r²SCAN+rVV10 run on (Y, Al) co-substituted perovskite BaTiO₃ (4 Y on Ba sites and 4 Al on Ti sites per 8 formula units), one SQS supercell relaxed to zero stress, P1 symmetry (remark: not checked against measurements) finished: mean Al–X distance (X = bonded atom) = 1.939 Å, length of the shortest bond to any aluminum atom = 1.897 Å, effective co-ordination number of aluminum = 5.9, maximum aluminum offset with respect to its site in the ideal structure = 0.11 Å, maximum oxygen offset with respect to its site in the ideal structure = 0.45 Å